Computed values

r2SCAN predicts that the neutral aluminum self-interstitial (Al_i) in orthorhombic ordered In0.25Ga0.25Al0.5P (Pmm2, no. 25) (pure-element reservoirs, 64-atom supercell) (remark: doubtful) has a formation enthalpy of 3.20 eV. r2SCAN predicts that a substitutional palladium impurity at the platinum site (Pd_Pt) in orthorhombic PtTe5 (Cmmm, no. 65) (1/6 substitution) has a lattice parameter along the a axis of 4.050 Å, a lattice parameter b of 15.30 Å, a c of 6.119 Å, a doped-site bond distance d_avg, averaged over the 6 nearest neighbours of 2.890 Å and a ΔV/V (per-atom volumes) of -0.232 %.